Computed values

## [ZrF₄(H₂O)₄](aq) + F⁻(aq) ⇌ [ZrF₅(H₂O)]⁻(aq) + 3 H₂O
PBE0-D3(BJ)/SMD//B3LYP-D4 with 12 explicit outer waters results
remark: the same calculation in ωB97M-V/SMD missed its lab check; the method's mean absolute error on like measurements is 2.2 log units
log10 of the binding constant at 25 °C: 6.7